According to DFT-r2SCAN, Sr2ZnGe2OS6 in P-421m (at 300 K) has a lattice thermal conductivity (a) of 2.0 W/(m K), a lattice thermal conductivity (b) of 2.0 W/(m K) and a lattice thermal conductivity (c) of 1.9 W/(m K).
At the r2SCAN+rVV10 level, Ga1 In1 Te4 Zn1 in I-4 (at 300 kelvin) shows a lattice thermal conductivity (a) of 4.7 W/(m K), a lattice thermal conductivity (b) of 4.7 W/(m K) and a lattice thermal conductivity (c) of 3.7 W/(m K).